Computed values

According to DFT (PBEsol), Al2GaBSb4 [Amm2] has a Debye temperature from elastic constants of 289.6 K.
At the DFT (PBEsol) level, YCaTeSe [R3m] shows a Debye temperature from elastic constants of 287.6 K.
At the DFT (PBEsol) level, Al2In4NAs5 [Pm] shows a Debye temperature from elastic constants of 278.1 K.
According to DFT (PBEsol), In2Ga3AsBi4 [Imm2] has a Debye temperature from elastic constants of 166.9 K.